Task: estimate the detailed balance with unit sticking on rev-vdW-DF2 result for the cyclo-CH(CH<sub>3</sub>)CH<sub>2</sub>CH<sub>2</sub>CH<sub>2</sub>CH<sub>2</sub> adsorption structure on Al<sub>3</sub>Sc(111) with Al/Sc surface termination (remark: this method missed its lab check on binding energies).
Answer: desorption rate constant at 200 °C, log10(k/s⁻¹) 10.9, desorption rate constant at 300 °C, log10(k/s⁻¹) 11.7 and desorption rate constant at 400 °C, log10(k/s⁻¹) 12.3

Q: What does scalar-relativistic r²SCAN give for a free pair of neutral hydrogen and aluminum atoms (lowest electronic state found, positive when Al carries the partial positive charge)?
A: The dipole moment at R = 1.2 Å is -1.52 D and the dipole moment at R = 1.3 Å is -1.23 D.